With r2SCAN+rVV10, we obtain for a Hf atom (in C4H12HfN2; bonded to 2 N, and to 4 O of the surface) of the adsorbed product of the step O-H* + O-Hf(NMe2)3* → (O)2Hf(NMe2)2* + HNMe2 (earlier: Hf(NMe2)4 binds at O-H and loses NMe2 as HNMe2) on hydroxylated monoclinic ZrO2(-111), with 4.5 bridging OH per nm² (coverage 0.75 per nm²) (remark: the product may have lower forms) a shortest Hf–N bond length of 2.04 Å, a length of the longest hafnium–nitrogen bond of 2.20 Å, a minimum adsorbate–substrate bond length d(Hf–O) of 1.93 Å, a longest Hf–O bond length to the surface of 2.47 Å and a height z (z = 0 at the top heavy atom of the adsorbate-free surface) of 0.7 Å. Calculations on a Hf atom (bonded to 4 N, and to O of the surface) of intact adsorbed Hf(NEt2)4 on F-terminated amorphous SiO2 (4.1 F nm⁻²) (adsorbed at an areal density of 0.69/nm²) with r2SCAN+rVV10 (remark: one small patch, and a learned potential made the glass; the surface is metastable, as it has a lower form) yield a shortest Hf–N bond length of 2.02 Å, a length of the longest hafnium–nitrogen bond of 2.31 Å, a hafnium–oxygen bond distance to the surface of 2.31 Å and a height z (z = 0 at the top heavy atom of the adsorbate-free surface) of 1.7 Å.